Calculated properties

PBEsol on HSE06 geometries gives B on Si's site next to P on Si's site in beta-Si3N4 (P63/m) (charge +1, spin 1/2, about C1 symmetry, nucleus: N with 1 B at 1.71 Å and 2 Si at 1.82 Å, with the most spin) an isotropic hyperfine parameter A_iso of ¹⁴N of 16.3 MHz, a ¹⁴N anisotropic hyperfine constant b (A∥ = a + 2b) of 24.8 MHz, an e²Qq/h (¹⁴N) of 1.26 MHz and a spin density integrated over the atom's Voronoi cell of 0.501 electrons.